formula & symmetry & theory & hole eff. mass (9° from a) [m_0] & effective mass of holes at 8° to the c-axis [m_0] & effective hole mass at 11 degrees from the direction perpendicular to the a–c plane [m_0] \\
\hline
Ag3(AsO4)2 & P1 & r2SCAN & 2.7 & 3.1 & 7.4 \\